Computed values

When Si on Hf's site next to interstitial H in monoclinic HfO2 in P21/c (net spin 1 μB at charge 0 and 0 μB at charge -1) is calculated with r²SCAN (remark: one charge is never the lowest (negative U)), the offset ΔQ of the potential energy curve minima for charge states 0 and -1 is 2.78 amu^½ Å and the maximum atomic displacement between charge states 0 and -1 is 1.02 Å.
We ran r²SCAN on the complex formed by H in an interstitial position and Ga at the Al position (Hᵢ–Ga_Al) in sapphire (Al₂O₃) (total magnetization (μB): 1 for q = 0, 0 for q = -1) (remark: one charge is never the lowest (negative U)) and found that its offset ΔQ of the potential energy curve minima for charge states 0 and -1 is 2.88 amu^½ Å and its maximum atomic displacement between charge states 0 and -1 is 0.27 Å.